r²SCAN+U run on CrThAsO6 in P-31c, #163 finished: G = 76 GPa, elastic modulus = 203 GPa
r2SCAN run on Ni4ZnAl2Ge in I4/mmm, #139 finished: G = 61 GPa, elastic modulus = 164 GPa